Calculated properties

## 4H-SiC [P63mc], Al on Si's site next to a vacancy of C, 4H polytype, charge -2, spin 1/2, on the hexagonal site of Si and the quasi-cubic site of C, about Cs symmetry, nucleus: C with 4 Si at 1.89 to 1.90 Å, 4.82 Å from the atom with the most spin, mean of 2 alike
DD-PBE0 on HSE06 geometries results
¹³C isotropic hyperfine parameter a_iso: 2.97 MHz
axial component b of the carbon-13 hyperfine tensor (A∥ = a + 2b): 0.30 MHz
N↑ − N↓ in the atom's Voronoi cell: 0.003 electrons